DFT results

According to PBE, rutile MoO2 in P42/mnm (at 5 GPa, started as Pnnm) has a density of states within about 0.2 eV of the Fermi level of 0.322 states/eV per atom, a spin polarisation near the Fermi level of 58.60 %, a largest spin moment on one atom of 1.121 μB and an enthalpy relative to the rutile structure of 0.000 meV/atom.

According to PW91, CuAl2 in I4/mmm has a density of states within about 0.2 eV of the Fermi level of 0.348 states/eV per atom and a mean Fermi velocity of 11.47 10⁵ m/s.

At the revTPSS level, ordered Sn₀.₁₂₅Ge₀.₂₅Si₀.₆₂₅ in P3m1 shows a density of states within about 0.2 eV of the Fermi level of 0.132 states/eV per atom.

At the LDA (VWN) level, Nb₂C in P-3m1 shows a density of states within about 0.2 eV of the Fermi level of 0.490 states/eV per atom.

At the PBE level, Hf2Zr2NbN5 in I4/mmm (at 2.5 GPa) shows a density of states within about 0.2 eV of the Fermi level of 0.308 states/eV per atom.

At the PBE level, Heusler LiPd2Ge in Fm-3m shows a density of states within about 0.2 eV of the Fermi level of 0.459 states/eV per atom, a mean Fermi velocity of 7.016 10⁵ m/s, a Drude plasma energy (mean over directions) of 6.793 eV and a resistivity times mean free path, ρλ (mean over directions) of 8.099 10⁻¹⁶ Ω m².

According to revPBE, FePt2Ni in P4/mmm (+1% uniaxial strain along [001]) has a density of states within about 0.2 eV of the Fermi level of 0.794 states/eV per atom, a mean Fermi velocity of 3.710 10⁵ m/s, a spin polarisation near the Fermi level of -53.66 % and a largest spin moment on one atom of 3.190 μB.

According to r²SCAN, PdCuAuIn in F-43m (at 5 GPa) has a density of states within about 0.2 eV of the Fermi level of 0.295 states/eV per atom and a mean Fermi velocity of 12.20 10⁵ m/s.

According to PBEsol, Ga₃AsSb₂ in P3m1 (uniaxial strain ε = +2.4% along [1-100]) has a density of states within about 0.2 eV of the Fermi level of 0.033 states/eV per atom, an energy relative to the unstrained cell of 3.723 meV/atom and a uniaxial stress, positive in tension of 1.954 GPa.

At the r²SCAN level, GaSbP₂ in P3m1 (at the lattice parameters of GaAlP₂) shows a density of states within about 0.2 eV of the Fermi level of 0.401 states/eV per atom.

At the PBE+D3(BJ) level, 1T-NbSe2 in P-3m1 (-1.5% biaxial strain in the (0001) plane) shows a density of states within about 0.2 eV of the Fermi level of 0.517 states/eV per atom, a mean Fermi velocity of 5.529 10⁵ m/s, an energy relative to the unstrained cell of 5.404 meV/atom and a mean in-plane stress, positive in tension of -2.788 GPa.

According to AM05, Si₅C₃ in Pm has a density of states within about 0.2 eV of the Fermi level of 0.134 states/eV per atom.